Calculated properties

gas-phase ligand exchange Cu(dmap)2 + SiH(CH3)3 → CuH(dmap) + Si(CH3)3(OCH(CH2N(CH3)2)(CH3)), dmap: 1-dimethylamino-2-propoxide; ωB97X-D3(BJ); d(Cu–H) of the new bond in the first product 1.52 angstrom; Mayer bond order (MBO) of the newly formed Cu–H bond in the first product 0.94; Hirshfeld charge of Cu in the first product 0.47 e; r_Si–O (new bond in product 2) 1.66 angstrom; Si–O Mayer bond order in the second product (new bond) 1.11; Hirshfeld atomic charge of Si in the second reaction product 0.43 e